formula, symmetry, case, functional, calculated Eg [eV]
NdRh₂B₂C(100) slab, I4/mmm, 3.8 Å slab, PBEsol+SOC, 0.00